Computed values

## 1T'-MoTe₂ (001) contact on BeF₂ (101̄1)
r2SCAN+rVV10 with HSE06 band edges results
remark: this method failed a lab check: a barrier's change between two metals on one substrate
E_c − E_F at the interface: 3.48 eV
E_F − E_v at the interface: 7.58 eV